| formula | space group | functional | result |
|---|---|---|---|
| La<sub>2</sub>ScPd<sub>4</sub>Al<sub>3</sub> | P-4m2 | DFT-r2SCAN | average QTAIM atomic volume of La 22.8 Å³; average QTAIM atomic volume of Sc 12.2 Å³; average QTAIM atomic volume of Pd 28.3 Å³; average QTAIM atomic volume of Al 11.3 Å³ |
| MgV<sub>2</sub>O<sub>2</sub>F<sub>6</sub> | C2 | r²SCAN+U | μ<sub>0M</sub> 0.17 T |
| L12 LaPd<sub>3</sub> | - | DFT-r2SCAN | density of electronic states at ε<sub>F</sub> 0.23 per eV per atom |
| CuZnGe<sub>2</sub>O<sub>6</sub> | C2/c | DFT-r2SCAN | conduction-band effective mass 7.00 m0 |